| Compound | Space group | System | Method | Remark | Result |
|---|---|---|---|---|---|
| Ba-Cd-Cu-Zn compound Ba8Cd3Cu3Zn2 | P1, #1 | - | r²SCAN | - | calculated bandgap 0.00 eV |
| Pt-Au compound Pt5Au3 | R-3m, #166 | - | M06-SX | doubtful | electronic DOS in a window of about ±0.2 eV centered on the Fermi energy 0.386 states/eV per atom |
| Hf-Ta-Ti-Cr compound Hf2TaTiCr8 | P-4m2, #115 | - | r²SCAN | - | bulk modulus B_0 218 GPa |
| MoAu7 | P-6m2 | - | r²SCAN | - | bulk modulus B_0 165 GPa |
| Zr2InN | P63/mmc | - | GGA-PBEsol | - | average volume per atom 17.1 Å3/atom |
| Al2B3P4As | R3m | - | r²SCAN | - | m_h* (harmonic average over directions) 0.396 m0 |
| aluminum boride AlB2 | P6/mmm, #191 | uniaxial strain ∥ [11-20]: +3% | HSE | - | electronic DOS in a window of about ±0.2 eV centered on the Fermi energy 0.107 states/eV per atom; strain energy per atom 13.37 meV atom⁻¹; tension-positive uniaxial stress 16.26 GPa |
| mercury indium arsenide HgInAs | C2/m, #12 | uniaxial strain ∥ [001]: -1.2% | GGA-PBEsol | - | lattice constant a 5.840 Å; lattice constant b 5.723 Å; unit-cell parameter c 8.757 Å; mass per unit volume 9.260 g/cm^3; ⟨d_NN⟩ 2.783 Å; min. As–1NN distance 2.630 Å |
| hafnium zirconium selenide HfZr2Se6 | P-31c, #163 | biaxial ε_∥ = +1%, (0001) plane | HSE12s | - | calculated minimum direct band gap 1.724 eV |
| Ni-Pd-Zn compound Ni5Pd2Zn | I4/mmm, #139 | - | MACE-MPA-0 (machine-learned potential) | - | average volume per atom 12.4 Å3/atom |
| PbSrGeSe4 | Ama2, #40 | - | GGA-PBEsol | - | calculated bandgap 1.31 eV |
| ZnCa2NSb | P2_1/m, #11 | biaxial ε_∥ = +1%, (100) plane | PET-OMAD-S (machine-learned potential) | - | average volume per atom 21.5 Å3/atom |
| InZn2PN4 | I-4, #82 | - | GGA-PBEsol | doubtful | m_h* (harmonic average over directions) 0.966 m0 |
| scandium iron carbide ScFeC2 | Amm2, #38 | under biaxial strain of +1.6% in the (001) plane, other dimensions fixed | HSE | - | calculated bandgap 0.00 eV |
| nickel lead germanide Ni5PbGe | P4/mmm, #123 | - | MACE-MPA-0 (machine-learned potential) | - | ΔE_f 0.00 eV per atom |
| Ga6TeSe2S3 | P3m1, #156 | - | rev-vdW-DF2 | - | reflectance at 589 nm 30.15 %; real part of the complex refractive index at 589 nm 3.427; k at 589 nm 0.165; real part of the complex refractive index at 193 nm 1.623; k at 193 nm 2.305 |